First-principles data

r2SCAN+rVV10 with HSE06 band edges run on LaOCl on PtO2 finished: electron barrier from the lower sheet into the upper = 2.65 eV
r2SCAN+rVV10 with HSE06 band edges run on vertical HfSSe/WTe2 heterostructure of monolayers (remark: unreliable, as it has next to no gap) finished: electron barrier from the lower sheet into the upper = -1.10 eV
r2SCAN+rVV10 with HSE06 band edges run on vertical CH/GaS heterostructure of monolayers finished: electron barrier from the lower sheet into the upper = 2.48 eV
r2SCAN+rVV10 with HSE06 band edges run on MgCl2 on antimonene finished: electron barrier from the lower sheet into the upper = 1.65 eV